Calculated properties

Compound  Symmetry  Case  Method  Remark  Result
O interstitial in an amorphous In-Ga mixed oxide (In:Ga = 1:1 by moles of metal)  -  where the defect of charge 0 is a peroxide species, first O coordinated to Ga at 1.90 Å and In at 2.43 Å, second to In at 2.12 and 2.14 Å, EF at the bottom of the conduction band, with respect to 1/2 O2  HSE06 hybrid DFT  a learned potential made the glass; not checked against measurements, and a related check on crystals missed; a single hole may be bound too weakly; one site in one model  formation energy in charge state -1 0.71 eV
Gd-substituted GaN in the layered hexagonal phase, kept flat, with Gd at 16.7% cation-site occupancy  -  lattice-matched in plane to wurtzite (0001), biaxially strained by -1%, one SQS supercell (Ga40Gd8N48)  r2SCAN+rVV10  -  effective coordination of Ga atoms 3.2; average bond length lav of Ga 1.859 angstrom; effective coordination of Gd atoms 4.1; average bond length lav of Gd 2.222 angstrom; effective coordination of N atoms 2.8; average bond length lav of N 1.872 angstrom
clean Si0.75Ge0.25(001)-(2×1) at the in-plane lattice constant of Si (−1.0% strain)  -  reaction Ge (adatom) + Si (top layer) → Ge (top layer) + Si (adatom) (an adatom's exchange into the top layer), periodic surface cell, 2.36 nm²  r2SCAN+rVV10  one random arrangement of the alloy  ΔZPE‡ -0.02 eV; ZPE contribution to the reaction energy ΔE 0.00 eV
Ni5Al3  Cmmm, no. 65  Va(Ni) defect, the Ni 4h position (a < b)  RPBE + dilute-defect thermodynamics  not checked against measurements  effective defect formation energy in the stoichiometric compound at low temperature 0.97 eV
wurtzite AlN  P63mc  interstitial Zn, neutral, 1e20 defects/cm³  PBEsol (partly with r2SCAN force constants) + T-matrix and Boltzmann transport  the same calculation in r2SCAN missed its lab check  mode-averaged phonon-defect scattering rate at ν = 2 THz 3.2 ns⁻¹; mode-averaged phonon-defect scattering rate at ν = 3 THz 36 ns⁻¹; mode-averaged phonon-defect scattering rate at ν = 4 THz 150 ns⁻¹; mode-averaged phonon-defect scattering rate at ν = 6 THz 170 ns⁻¹; mode-averaged phonon-defect scattering rate at ν = 8 THz 170 ns⁻¹; mode-averaged phonon-defect scattering rate at ν = 12 THz 170 ns⁻¹
perovskite LaPdO3  -  r2SCAN-relaxed structure, c < a < b  HSE06 + Boltzmann transport with a constant relaxation time  the same calculation in r2SCAN missed its lab check on Hall coefficients for a constant mean free path; the mean Hall coefficient's sign depends on the scattering that is assumed; so anisotropic that a polycrystal's value can lie far from the mean  295 K ordinary Hall coeff. (low field, B along a, − for electrons, + for holes) -2.03 ×10⁻¹⁰ m³/C; ordinary Hall effect (OHE) coefficient in a weak b-axis magnetic field at 295 K (negative for electrons) 2.84 ×10⁻¹⁰ m³/C; ordinary Hall resistivity per unit field ρH/B at 295 K for weak B along c (negative for electron-like conduction) -1.15 ×10⁻¹⁰ m³/C; ordinary ⟨RH⟩ (295 K, B → 0, orientation average) -0.113 ×10⁻¹⁰ m³/C
nitrogen-doped t-ZrO2 (P42/nmc), anion-site dopant fraction 6.25%, compensating oxygen-vacancy fraction 3.12% of O sites  -  Zr32O58N4 supercell, cell shape and volume relaxed to zero stress  r2SCAN+rVV10  not checked against measurements  shortest axis of the pseudocubic unit cell 5.082 angstrom; pseudocubic lattice parameter bpc, with apc ≤ bpc ≤ cpc 5.094 angstrom; long-axis lattice parameter of the pseudocubic cell 5.161 angstrom
amorphous Si4O5N2  -  reaction Si-O + NH3 → Si-NH2 + H-O of one molecule with one Si-O bond, at one 1.67 Å bond picked for a low transition state and for a low product, with the attacked Si bonded to 3 O and 1 N, and the leaving O to 2 Si at an angle of 91° to the bond, at the transition state  r2SCAN+rVV10  a learned potential made the glass; the highest of 2 saddles  wavenumber of the imaginary mode with the remaining glass immobilised 777 cm^-1; Si···O separation of the attacked centre and the leaving atom 2.93 angstrom; r(Si_attacked–N_molecule) 1.79 angstrom; r(N_mol···H_transferred) 1.25 angstrom; leaving O–transferred H separation 1.29 angstrom
fcc Al(111) / ~10 Å melt-quenched TiN / fcc Al(111) junction  -  selected as lowest-energy of 3 small samples, stacking from the bottom, close-packed rows parallel, aligned leads  r2SCAN + Landauer transport  this method missed its lab check on sharp joins of pure metals; a learned potential made the glass; the film has reacted with the leads  RA product 3.80 fΩ m²; mean electron reflection probability 84.2 %; G/A (Landauer) 0.2213 ×10¹⁵ S/m²
the gas-phase reaction [InMeCl2]2 → 2 InMeCl2  -  -  a collision-limit estimate on ωB97M(2)//PBE0-D3(BJ)  not checked against measurements  log10 of an upper bound on the high-pressure rate constant in s⁻¹ at 200 °C 3.5; log10 of an upper bound on the high-pressure rate constant in s⁻¹ at 300 °C 6.1; log10 of an upper bound on the high-pressure rate constant in s⁻¹ at 400 °C 8.0
single gas-phase pair of neutral Cu and Y atoms  -  lowest state found, E(AB) − E(A) − E(B)  scalar-relativistic PBE0  not checked against measurements  interaction energy at a separation of 2 Å 0.168 eV; interaction energy at a separation of 2.2 Å -1.010 eV
α-cristobalite SiO2(101) with 4.9 single silanols per nm²  -  recoil ejection of Si(OH) from the surface, kick along the outward normal to the group Si(OH) as a whole, which has 3 Si-O bonds to the surface and whose Si lies 1.59 Å below the highest atom, 1.63 nm² cell at 0 K, one trajectory after a recoil of 25.19 eV  r2SCAN molecular dynamics  -  kinetic energy of Si(OH) along the surface normal at t = 5.23 fs 22.18 eV; kinetic energy of Si(OH) along the surface normal at t = 10.66 fs 16.55 eV; kinetic energy of Si(OH) along the surface normal at t = 17.54 fs 10.91 eV; kinetic energy of Si(OH) along the surface normal at t = 25.41 fs 7.57 eV; kinetic energy of Si(OH) along the surface normal at t = 34.8 fs 5.54 eV; kinetic energy of Si(OH) along the surface normal at t = 45.87 fs 4.28 eV